Formula  System  Method  Remark  Base-10 logarithm of the per-molecule reaction rate in s⁻¹ at 200 °C and p(co-reactant) = 100 Pa  Base-10 logarithm of the per-molecule reaction rate in s⁻¹ at 300 °C and p(co-reactant) = 100 Pa  Base-10 logarithm of the per-molecule reaction rate in s⁻¹ at 400 °C and p(co-reactant) = 100 Pa
gas-phase reaction Bi(OtBu)3 + NH3 → Bi(NH2)(OtBu)2 + tBuOH  -  transition-state theory on ωB97M-V//PBE0-D3(BJ)  not checked against measurements; the barrier from the reactants' complex may be much higher  -5.8  -4.5  -3.6
gas-phase reaction InEt3 + NH3 → InEt2(NH2) + C2H6  -  transition-state theory on PBE0-D3(BJ)  not checked against measurements; the barrier from the reactants' complex may be much higher  -3.9  -2.8  -2.0
gas-phase reaction HfCp(NMe2)3 + NH3 → Hf(NH2)(NMe2)3 + CpH  -  transition-state theory on r2SCAN-D4//PBE0-D3(BJ)  not checked against measurements; the barrier from the reactants' complex may be much higher  -9.1  -7.1  -5.7
gas-phase reaction SiI4 + H2S → SiI3(SH) + HI  -  transition-state theory on ωB97M(2)//PBE0-D3(BJ)  not checked against measurements; the barrier from the reactants' complex may be much higher  -12.7  -9.9  -8.0
the gas-phase reaction V(NEt2)4 + H2O → V(NEt2)3(OH) + HNEt2  -  transition-state theory on ωB97M-V//PBE0-D3(BJ)  not checked against measurements; the barrier from the reactants' complex may be much higher  -2.2  -1.5  -1.0
gas-phase reaction As(NEt2)3 + NH3 → As(NH2)(NEt2)2 + HNEt2  -  transition-state theory on ωB97M(2)//PBE0-D3(BJ)  not checked against measurements; the barrier from the reactants' complex may be much higher  -13.8  -11.0  -9.1
gas-phase reaction Ir(thd)(cod) + H2 → IrH(cod) + Hthd  cod: 1,5-cyclooctadiene, thd: 2,2,6,6-tetramethyl-3,5-heptanedionato  transition-state theory on ωB97M(2)//ωB97M-V  not checked against measurements; the saddle lies below the separated products; oxidative addition wasn't searched  -11.5  -7.5  -5.0
gas-phase reaction SnEt4 + H2S → SnEt3(SH) + C2H6  -  transition-state theory on PBE0-D3(BJ)  not checked against measurements; the barrier from the reactants' complex may be much higher  -10.9  -8.5  -6.8
gas-phase reaction SiH(NMe2)3 + NH3 → SiH(NH2)(NMe2)2 + HNMe2  -  transition-state theory on ωB97M(2)//PBE0-D3(BJ)  not checked against measurements; the barrier from the reactants' complex may be much higher  -11.1  -8.9  -7.3
the gas-phase reaction Te(NEtMe)2 + NH3 → Te(NH2)(NEtMe) + HNEtMe  -  transition-state theory on CCSD(T)//PBE0-D3(BJ)  not checked against measurements; the barrier from the reactants' complex may be much higher  -6.3  -4.8  -3.7
gas-phase reaction Ge(OiPr)4 + NH3 → Ge(NH2)(OiPr)3 + iPrOH  -  transition-state theory on r2SCAN-D4//PBE0-D3(BJ)  not checked against measurements; the barrier from the reactants' complex may be much higher  -5.4  -4.1  -3.2
gas-phase reaction MoCpEt(CO)3 + NH3 → MoEt(NH2)(CO)3 + CpH  -  transition-state theory on ωB97M(2)//PBE0-D3(BJ)  not checked against measurements; the saddle lies below the separated products; the barrier from the reactants' complex may be much higher  -20.0  -16.1  -13.3